Calculated properties

| crystal | system | method | remark | energy cost of removal at the easiest site found, with any ligands abstracted from the surface [eV] |
|---|---|---|---|---|
| 4H-SiC(0001), with one H on each top Si atom, after adsorbing 6.1 HF per nm² | removal of one surface atom as SiF4(g), cell area 0.98 nm² | RPBE//r²SCAN+rVV10 | not checked against measurements; a rebuilt layer, which a real surface needn't reach; an upper bound; on the hexagonally stacked one of this polytype's two terraces | 2.52 |
| S/Al(110) with 4.4 S atoms nm⁻² adsorbed on the originally clean surface | removal of one surface atom as Al(g), cell area 0.90 nm² | r²SCAN+rVV10 | not checked against measurements; a rebuilt layer, which a real surface needn't reach; an upper bound | 3.43 |
| initially bare NiAl(110), after adsorbing 17.3 O per nm² | removal of one surface atom as NiO(g), 0.92 nm² cell | rev-vdW-DF2//r²SCAN+rVV10 | not checked against measurements; a rebuilt layer, which a real surface needn't reach; an upper bound; r2SCAN+rVV10's magnetism here may be an artefact | 7.04 |
| silicon (111), monolayer hydrogen-terminated (one H per top Si atom), after 7.8 H per nm² are replaced by chlorine | removal of one surface atom as SiCl(g), cell area 1.15 nm² | RPBE//r²SCAN+rVV10 | not checked against measurements; an upper bound | 4.87 |
| clean p(2×2)-reconstructed Ge(100) surface with asymmetric (buckled) dimers after uptake of 7.8 H atoms/nm² | removal of one surface atom as GeH4(g), cell area 1.28 nm² | HSE06//r²SCAN+rVV10 | not checked against measurements; a rebuilt layer, which a real surface needn't reach; an upper bound | 3.53 |
| initially bare amorphous InGaZnO4 surface at an adsorbed HF coverage of 12.0 nm⁻² | removal of one surface atom as InF3(g), cell area 1.16 nm² | r²SCAN+rVV10 | not checked against measurements; a rebuilt layer, which a real surface needn't reach; an upper bound; one patch of a glass that a learned potential made | 4.93 |
| initially bare amorphous HfO2 surface at an adsorbed HCl coverage of 15.1 nm⁻² | removal of one surface atom as HfCl4(g), cell area 1.20 nm² | r²SCAN+rVV10 | not checked against measurements; a rebuilt layer, which a real surface needn't reach; an upper bound; one patch of a glass that a learned potential made | 1.64 |
| reorganized amorphous Si3N4 surface with NH2 and NH terminations after HCl adsorption to a coverage of 3.4 nm⁻² | removal of one surface atom as NH3(g), cell area 1.16 nm² | RPBE//r²SCAN+rVV10 | not checked against measurements; a rebuilt layer, which a real surface needn't reach; an upper bound; one patch of a glass that a learned potential made | 0.00 |
| initially clean TiN(100) after adsorption of 11.2 O atoms per nm² | removal of one surface atom as TiO2(g), cell area 0.71 nm² | RPBE//r²SCAN+rVV10 | not checked against measurements; a rebuilt layer, which a real surface needn't reach; an upper bound; the slab may be too thin | 6.96 |
| initially bare MgO(100), after adsorbing 17.0 HF per nm² | removal of one surface atom as MgF2(g), 1.41 nm² cell | r²SCAN+rVV10 | not checked against measurements; a rebuilt layer, which a real surface needn't reach; an upper bound | 3.90 |
| rearranged form of fluorinated β-Ga2O3(010), with terminal F and bridging F, after replacing 0.7 O per nm² by 2 F each | removal of one surface atom as GaF3(g), cell area 1.37 nm² | r²SCAN+rVV10 | not checked against measurements; an upper bound | 3.90 |
| initially bare (110)-oriented InP after a surface uptake of 4.1 × 10¹⁴ HF/cm² | removal of one surface atom as InF(g), cell area 1.47 nm² | HSE06//r²SCAN+rVV10 | not checked against measurements; a rebuilt layer, which a real surface needn't reach; an upper bound | 2.73 |